First-principles data

Formula & Space group & Functional & Result \\
\hline
CaNiCu2 & R-3m & DFT (r2SCAN) & electrons per atom (filled shells, Ni 3d) 9.1; band centre from the Fermi level (filled shells, Ni 3d) -1.42 eV; electrons per atom (filled shells, Cu 3d) 9.8; band centre from the Fermi level (filled shells, Cu 3d) -3.24 eV \\
Cs4CaPb3F12 & Im-3m & DFT (r2SCAN) & electron density of states mass 1.3 m_e; effective density of conduction states at 300 K 3.5e+19 per cm³; distance to the next conduction band 0.00 eV; hole mass 0.61 m_e; hole density of states mass 0.58 m_e; effective density of valence states at 300 K 1.1e+19 per cm³ \\
RbBi3O4I2 & Amm2 & r²SCAN shifted to the HSE06 gap+SOC & calculated onset above band gap 0.23 eV; onset of direct absorption at 10 per μm 2.81 eV; direct absorption at 589 nm 0.00 per μm; efficiency of an ideal solar cell 0.5 μm thick by direct absorption 15.1 % \\
C4H8Cl3NO & Cc & r²SCAN+rVV10 & hole mass (along b) 4.7 m_e; hole mass (at 22° from [10−1]) 5.2 m_e; hole mass (at 2° from [101]) 8.6 m_e \\